Zn (P6₃/mmc) was studied in r2SCAN, where its number of 3d electrons per zinc atom in filled states equals 10 and its occupied Zn 3d band center relative to the Fermi level equals -7.87 eV.
KNpVBr₆ (P-31c) was studied in r²SCAN+U, where its atomic volume equals 35.6 Å³/atom.
Within r²SCAN+rVV10, Ba4N2BrCl (R-3m) is found to have a mean net atomic charge of Ba from Bader analysis of 1.35 e, a mean net atomic charge of N from Bader analysis of -1.86 e, a mean net atomic charge of Br from Bader analysis of -0.82 e and a mean net atomic charge of Cl from Bader analysis of -0.85 e.
La₂Cu₃AuAs₄ (P-4m2) was studied in r2SCAN, where its mean net atomic charge of La from Bader analysis equals 1.65 e, its mean net atomic charge of Cu from Bader analysis equals 0.08 e, its mean net atomic charge of Au from Bader analysis equals -0.54 e and its mean net atomic charge of As from Bader analysis equals -0.75 e.